{"formula": "Al_N substitutional defect in the TiN(001)/m-HfO₂(010)/TiN(001) heterostructure with 7.5 O/nm² in excess", "case": "in the electrode's outer plane at interface 1, at a site bonded to 5 Ti, 9.4×10¹³ per cm²", "xc": "HSE06", "remark": "one site in one model; the defect moves or rebonds away from this site; includes another atom's leaving its site; includes a wider rearrangement of the stack; a hybrid's energy for a metal is a doubtful reference; not checked against measurements", "formation energy at the electrode's Fermi level (against fcc Al and N2 molecules) [eV]": -2.73}
{"formula": "a free-standing (-101) film of 8 cation layers cut from monoclinic (P21/c) Hf0.5Zr0.5O2", "case": "Hf and Zr in alternate planes, 1×2 cell, bare", "xc": "r2SCAN+rVV10", "remark": "not checked against measurements", "surface energy (mean of both faces) [J m-2]": 1.73, "energy above the bulk monoclinic (P21/c) polymorph [meV per cation]": 471.8, "magnitude of the vacuum-level step across the film [eV]": 0.00}
{"formula": "interstitial H in amorphous In-Ga oxide (In:Ga = 1:2)", "case": "mean over 5 sites with 2 In around the site", "xc": "HSE06", "remark": "a learned potential made the glass; not checked against measurements; in r2SCAN it would probably ionise first at some sites; a larger cell would probably lower r2SCAN's barrier at most sites", "smallest single-jump barrier for metal-bonded H to form a hydroxyl group, charge state -1 [eV]": 1.06}
{"formula": "polar orthorhombic Hf₀.₅Zr₀.₅O₂ with Ti substituting for 25% of the cations", "case": "stress-free, one quasi-random Hf12Zr12Ti8O64 cell, uniform polarization reversal through the tetragonal structure", "xc": "r2SCAN+rVV10", "remark": "the tetragonal structure is no minimum here, so the path may pass by others", "saddle-point volume per cation site [Å³]": 32.85, "theoretical band gap E_g (at the transition state) [eV]": 3.31}
{"formula": "dehydrated amorphous SiO₂ with strained, exposed Si sites and 1.4 free OH/nm²", "case": "C atom (bonded to 3 H and C) of intact adsorbed BuSH, coverage 0.69 per nm²", "xc": "r2SCAN on r2SCAN+rVV10 geometries", "remark": "one small patch, and a learned potential made the glass; the surface is metastable, as it has a lower form", "initial-state Bader charge of C (no core hole) [e]": 0.01, "Bader atomic charge q(C) in the core-hole final state, hole charge counted [e]": -1.10, "extra electrons in the adsorbate's Bader volumes with the core hole relative to the ground state (overestimate of charge transfer)": 0.06}
{"formula": "amorphous In-Zn mixed oxide with a molar In-to-Zn ratio of 1:3", "case": "Zn atom (bonded to 4 O at 1.89 to 2.04 Å) (the higher in coupling of 2 such), defect-free, quenched sample 3", "xc": "HSE06 on r2SCAN geometries", "remark": "such values missed their lab check; a learned potential made the glass", "⁶⁷Zn NQCC (C_Q) [MHz]": -19.6}
{"formula": "hydroxylated α-Al₂O₃(0001) slab carrying 15.3 bridging OH groups per square nanometer of surface", "case": "O atom (bonded to Mo; accepting an H bond from O) of intact adsorbed MoOCl4, coverage 0.73 per nm²", "xc": "r2SCAN ΔSCF on r2SCAN+rVV10 geometries", "remark": "its lab check passed, but had no case like this; a bond of the surface opens", "initial-state contribution to the O 1s core-level shift relative to the substrate peak [eV]": 3.14}
{"formula": "isolated system of one neutral calcium atom and one neutral chromium atom", "case": "lowest electronic state found, head-on collision, by centre-of-mass energy", "xc": "scalar-relativistic LDA", "remark": "not checked against measurements", "turning-point distance for a collision energy of 1 eV [Å]": 1.850, "turning-point distance for a collision energy of 3 eV [Å]": 1.628, "turning-point distance for a collision energy of 10 eV [Å]": 1.392, "turning-point distance for a collision energy of 30 eV [Å]": 1.171, "turning-point distance for a collision energy of 100 eV [Å]": 0.911, "turning-point distance for a collision energy of 300 eV [Å]": 0.694}
{"formula": "bare Mo(110)", "case": "full inhibitor layer of trimethoxy(propyl)silane (bound by Si(nPr)(OMe)3 → SiC5H13O2* + CH2O* + ½ H2), 1.54 nm² cell, 2.0 molecules per nm²", "xc": "r2SCAN+rVV10", "remark": "this method missed its lab check on layers' densities and losses; the first product reacted further", "reaction energy per molecule, averaged over the layer [eV]": -2.32, "reaction energy for refilling the vacancy left by the most weakly bound molecule [eV]": -2.15}
{"formula": "InGaZnO₄", "sg": "P2/m", "case": "Hg incorporated on the Ga sublattice, Ga and Zn ordered in rows, charge 0, spin 1/2, about Cs symmetry, nucleus: In with 6 O at 2.15 to 2.22 Å, 5.67 Å from the atom with the most spin, mean of 2 alike", "xc": "r2SCAN on HSE06 geometries", "e²Qq/h of ¹¹⁵In [MHz]": 150, "spin density integrated over the atom's Voronoi cell [electrons]": -0.001}
{"formula": "gas-phase reaction SbCl2(NEtMe) → SbCl2 + NEtMe", "xc": "a collision-limit estimate on r2SCAN-D4//PBE0-D3(BJ)", "remark": "not checked against measurements", "log10 of an upper bound on the high-pressure rate constant in s⁻¹ at 200 °C": -3.7, "log10 of an upper bound on the high-pressure rate constant in s⁻¹ at 300 °C": 0.3, "log10 of an upper bound on the high-pressure rate constant in s⁻¹ at 400 °C": 3.2}
{"formula": "amorphous In-Ga-Zn oxide (In:Ga:Zn = 2:3:1)", "case": "O atom (bonded to 1 In and 2 Ga; 3.28 Å from the defect) at interstitial H (charge -1; as a hydroxyl; nearest metals Ga at 2.5 Å, In at 2.5 Å, Ga at 2.6 Å, Ga at 3.0 Å and Ga at 3.0 Å)", "xc": "LAK on r2SCAN geometries", "remark": "such values missed their lab check; a learned potential made the glass; it may ionize in a larger cell; metals trap two of the electrons, and in HSE06 such forms are almost never as stable as charge +1", "¹⁷O NMR quadrupolar coupling parameter C_Q [MHz]": 4.80}
{"formula": "TiO₂ in the rutile structure with Al on 2 of the Ti sites and 1 O site left vacant in 8 formula units", "case": "lowest arrangement found, (100) film clamped to the lattice of RuO2, space group P1", "xc": "HSE06 on r2SCAN+rVV10 geometries", "remark": "not checked against measurements; functionals give different space groups", "theoretical band gap E_g [eV]": 3.81}
{"formula": "near-interface Si dangling bond with two C and one N back-bonds at nitrided SiO₂ on 4H-SiC(11-20)", "case": "0.6 Å into the 4H-SiC from interface 2, total charge -1, reaction: Si-H → H in one of that atom's back bonds", "xc": "r2SCAN", "remark": "one path at one site in one model; the bonds that change differ from those named; only H's modes are counted; the same calculation in HSE06 missed its lab check", "ZPE(TS) − ZPE(initial state), H isotope [eV]": -0.078, "ΔZPE of the forward barrier for D [eV]": -0.055, "zero-point correction to the reverse barrier with hydrogen [eV]": -0.092, "zero-point energy correction to the reverse barrier for deuterium [eV]": -0.065, "reaction ZPE change, products minus reactants, with ¹H [eV]": 0.014, "ZPE correction to ΔE_rxn with D in place of H [eV]": 0.010}
{"formula": "monoclinic ZrO₂", "sg": "P2₁/c", "case": "pair made of an interstitial H atom and N incorporated on the O sublattice, charge -1, spin 1/2, on the O site with 3 Zr at a mean 2.09 Å, about C1 symmetry, nucleus: Zr with 7 O at 2.09 to 2.27 Å, 3.3 Å from the atom with the most spin", "xc": "PBEsol on HSE06 geometries", "remark": "hardly checked against measurements for such a metal; this charge is never the stable one; the orbital term is left out, and may be large; the isotropic part lacks core polarization", "axial hyperfine parameter b of ⁹¹Zr (defined by A∥ = a + 2b) [MHz]": -5.72}
{"formula": "4-layer stack of BN in Ab Ba Ab Ba stacking", "case": "sites lettered from the bottom, anions in capitals", "xc": "HSE06 on r2SCAN+rVV10 geometries", "remark": "not checked against measurements", "theoretical band gap E_g [eV]": 5.61}